First-principles data

reaction H2* → 2 H* on Ru(0001) precovered with 1.3 dmpd per nm², 1.59 nm² cell, dmpd: 2,4-dimethylpentadienyl by r²SCAN+rVV10//rev-vdW-DF2 (remark: the same calculation in rev-vdW-DF2 missed its lab check on clean surfaces' barriers) -> activation barrier from the adsorbed reactant 0.07 eV, reverse activation barrier from the separately adsorbed products 0.72 eV, energy of the transition state relative to the gas-phase reactant -0.61 eV